- C10H10Cl2CdN6O2 [P-1, #2]: HSE06+D3 calculated E_gap 3.90 eV